When a Cu-on-C substitution in 4H-SiC (4H polytype, quasi-cubic (k) C site, charge +3, Cu relaxed off the site, no free-carrier scattering, averaged over directions) is calculated with r2SCAN + T-matrix and Boltzmann transport (remark: this method missed its lab check on dopants that give free carriers; the defect's scattering is probably a little low; may not be converged in the phonon mesh), the lattice thermal conductivity at 300 K for a defect concentration of 1 × 10¹⁷ cm⁻³ is 425 W/(m·K), the κ_L at 300 K with 1 × 10¹⁸ defects/cm³ is 402 W/(m·K), the lattice thermal conductivity κ_l (300 K, 1e19 defects/cm³) is 312 W/(m·K) and the lattice thermal conductivity at 300 K for a defect concentration of 1 × 10²⁰ cm⁻³ is 148 W/(m·K).